r2SCAN+SOC run on HfNb5N6 (space group P-31m) finished: electronic density of states near the Fermi level (within about 0.4 eV) = 0.347 states/eV per atom
GGA-PBE run on TaTi2Si3C6 (space group P3m1) (remark: doubtful: the average over energy may be far from the value at the Fermi level itself, and can even change the other way) finished: electronic density of states near the Fermi level (within about 0.4 eV) = 0.179 states/eV per atom
GGA-PBEsol run on RuCu4Al10 (space group R-3m) finished: electronic density of states near the Fermi level (within about 0.4 eV) = 0.341 states/eV per atom
rev-vdW-DF2 run on InBN2 (space group Cm), at a pressure of 12 GPa finished: electronic density of states near the Fermi level (within about 0.4 eV) = 0.078 states/eV per atom
LAK run on CoNi3W8 (space group Pm-3m) finished: electronic density of states near the Fermi level (within about 0.4 eV) = 0.873 states/eV per atom, electron spin polarization in an energy window around EF = -14.50 %, maximum local spin moment = 1.587 Bohr magnetons
GGA-PBEsol run on μ-Nb7Co6, -2% (0001) biaxial strain finished: electronic density of states near the Fermi level (within about 0.4 eV) = 1.070 states/eV per atom, strain energy = 14.96 meV atom⁻¹, mean in-plane stress (negative in compression) = -8.661 GPa
LDA run on SrCaNi5Zn5 (space group Cmm2), [100] axis strained uniaxially by +3% finished: electronic density of states near the Fermi level (within about 0.4 eV) = 0.539 states/eV per atom, strain energy = 5.496 meV atom⁻¹, uniaxial normal stress (compression negative) = 3.720 GPa
GGA-PBEsol run on HfWV2S8 (space group P2/m) finished: electronic density of states near the Fermi level (within about 0.4 eV) = 0.649 states/eV per atom
LAK run on ZrMn4Al8 (space group I4/mmm), at a pressure of 8 GPa finished: electronic density of states near the Fermi level (within about 0.4 eV) = 0.450 states/eV per atom
r2SCAN+rVV10 run on Nb3VO8 (space group P2/m), -4.5% biaxial strain in the (001) plane finished: electronic density of states near the Fermi level (within about 0.4 eV) = 0.320 states/eV per atom, electron spin polarization in an energy window around EF = 33.43 %, maximum local spin moment = 1.739 Bohr magnetons
r²SCAN run on Hf3Ti5N8 (space group Pmmm) finished: electronic density of states near the Fermi level (within about 0.4 eV) = 0.412 states/eV per atom
r²SCAN run on NbCoAl (space group Amm2) finished: electronic density of states near the Fermi level (within about 0.4 eV) = 0.864 states/eV per atom